Simulation summary

[HSE06] Zr6PdIn intermetallic [I4/mmm], (100) facet, 4.4 Å film (remark: doubtful: it includes the strain energy of another functional's geometry): surface energy = 1.5 J/m2
[HISS] magnesium lutetium titanium oxide (MgLu2TiO6) [R-3], (11-20) facet, 10.9 Å film (remark: doubtful: it includes the strain energy of another functional's geometry): surface energy = 1.2 J/m2
[r2SCAN+D3(BJ)] NbVB [I4/mmm], (100) surface, 4.9 Å film: surface energy = 3.9 J/m2
[HISS] BaLa3 intermetallic [P4/mmm], (110) facet, 13.1 Å film (remark: doubtful: it includes the strain energy of another functional's geometry): surface energy = 0.5 J/m2
[PET-OMAD-S (machine-learned potential)] Cs2CuBrCl6 [I4/mmm], (100) surface, 15.0 Å film: surface energy = 0.1 J/m2
[BEEF-vdW] Ti5VRh6 intermetallic [Immm], (001) facet, 18.1 Å film (remark: doubtful: it includes the strain energy of another functional's geometry): surface energy = 2.1 J/m2
[HSEsol+SOC] lanthanum gallium silicide (La3GaSi) [P21/m], (010) facet, 7.3 Å film (remark: doubtful: it includes the strain energy of another functional's geometry): surface energy = 1.1 J/m2
[r²SCAN] Y4HfRh5 intermetallic [P4/mmm], (110) facet, 7.0 Å film: surface energy = 1.4 J/m2
[GGA-PBEsol] CdSe4TeZn4(11-20) surface [R3m], 8.2 Å film: surface energy = 0.3 J/m2
[HSE06] chalcopyrite AlLiTe2(110) surface, 20.2 Å film: surface energy = 0.4 J/m2
[GGA-PBEsol] AlGa4N3P2(100) surface [C2], 15.4 Å film: surface energy = 2.0 J/m2
[HSE06] Fe2CoNi3 intermetallic [Cmmm], (010) facet, 20.9 Å film (remark: doubtful: it includes the strain energy of another functional's geometry): surface energy = 2.3 J/m2
[BLYP] Hf2Ga2Al intermetallic [Fdd2], (100) facet, 9.3 Å film (remark: doubtful: it includes the strain energy of another functional's geometry): surface energy = 1.1 J/m2
[PET-OMat-S (machine-learned potential)] Ba2Sr8Mg intermetallic [C2/m], (100) facet, 8.3 Å film: surface energy = 0.3 J/m2
[GGA-PBEsol] manganese telluride (Mn2Te3) [P63/mcm], (10-11) facet, 4.0 Å film: surface energy = 0.5 J/m2
[r2SCAN+SOC] Sc3Ir2Cu [Cmmm], (100) surface, 6.8 Å film (remark: doubtful: it includes the strain energy of another functional's geometry): surface energy = 1.7 J/m2
[r²SCAN] Y5Ru4Ga intermetallic [P4/mmm], (101) facet, 13.3 Å film: surface energy = 1.8 J/m2
[vdW-DF-cx+SOC] L12-ordered CoPt3(111) surface, 11.1 Å film (remark: doubtful: it includes the strain energy of another functional's geometry): surface energy = 2.1 J/m2
[optB88-vdW] Co5NiAl6 intermetallic [P2/m], (100) facet, 18.0 Å film (remark: doubtful: it includes the strain energy of another functional's geometry): surface energy = 2.1 J/m2
[r²SCAN] Al2BGaN4(100) surface [I-4], 6.3 Å film (remark: doubtful: a missing or small moment may come from starting with too little spin, or none): surface energy = 5.0 J/m2
[HSE06] BeZn4Se3Te2 [Imm2], (100) surface, 4.0 Å film: surface energy = 0.2 J/m2
[r²SCAN] MnPd4Al5 intermetallic [P4/mmm], (110) facet, 8.5 Å film: surface energy = 1.4 J/m2
[r2SCAN+D3(BJ)-ATM] Hg4MgSTe4(100) surface [I-4m2], 4.5 Å film: surface energy = 0.2 J/m2
[SevenNet-0 (machine-learned potential)] BrHOSr(11-20) surface [P63mc], 4.1 Å film: surface energy = 0.4 J/m2
[LDA] scandium molybdenum oxide (ScMoO2) [R-3m], (10-10) facet, 3.5 Å film (remark: doubtful: it includes the strain energy of another functional's geometry): surface energy = 1.8 J/m2
[mBEEF] B2 LiTl(110) surface, 21.7 Å film (remark: doubtful: it includes the strain energy of another functional's geometry): surface energy = 0.4 J/m2
[optB88-vdW] AuGeP2(110) surface [I-42d], 3.9 Å film (remark: doubtful: it includes the strain energy of another functional's geometry): surface energy = 0.7 J/m2
[r²SCAN] ScPtIn2 intermetallic [Cmcm], (001) facet, 15.1 Å film: surface energy = 1.3 J/m2
[GGA-PBEsol] TaNb2VN4 [P-6m2], (11-20) surface, 4.3 Å film: surface energy = 3.2 J/m2
[HSE06] SrCa2Zn2Ga2 intermetallic [R-3m], (11-20) facet, 6.7 Å film (remark: doubtful: it includes the strain energy of another functional's geometry): surface energy = 0.8 J/m2
[HSE06] Br2CsI(11-20) surface [R-3m], 16.1 Å film: surface energy = 0.1 J/m2
[GGA-PBEsol] La5Cu4Zn intermetallic [P4/mmm], (110) facet, 7.6 Å film: surface energy = 0.9 J/m2